First-principles data

[DFT-PBEsol] SrHfV2O8 [P-3m1]: volume per atom = 15 Å^3/atom
[DFT-HSE06] Pb4CdSTe4 [R-3m], +3% uniaxial strain along [1-100]: cell parameter a = 4.559 Å, lattice parameter c = 54.15 Å, density ρ = 7.740 g/cm^3, nearest-neighbor distance averaged over all atoms = 3.078 Å, minimum distance from S to its nearest neighbors = 2.994 Å, largest S–ligand distance in the first coordination shell = 3.146 Å
[PET-OMAD-S (machine-learned potential)] KAuH2 [Immm]: lowest zone-centre optic mode frequency (negative when imaginary) = -42.79 1/cm
[DFT-r2SCAN] Fe2PtPd [P4/mmm], +1.6% equibiaxial strain in (001): net magnetization = 1.8 μB/atom